Calculated properties

- W (tungsten) (Im3̄m, No. 229), ordered alloy with Cu on 1 of 16 W sites, W₁₅Cu cell in Pm-3m, no net charge, uniaxial-stress tension in [100], other stress components zero: r²SCAN interatomic distance for the most elongated W–W neighbor pair under 0% tensile strain 3.154 Å, interatomic distance for the most elongated W–W neighbor pair under 1% tensile strain 3.188 Å, interatomic distance for the most elongated W–W neighbor pair under 2.5% tensile strain 3.241 Å, interatomic distance for the most elongated W–W neighbor pair under 5% tensile strain 3.329 Å, interatomic distance for the most elongated W–W neighbor pair under 7.5% tensile strain 3.417 Å, interatomic distance for the most elongated W–W neighbor pair under 10% tensile strain 3.503 Å